compound, space group, system, theory, magnetic moment [Bohr magnetons per atom]
trigonal V3MoS5Se3, P3m1, cell parameters taken from W3MoS5Se3, MS-PBEl, 0.2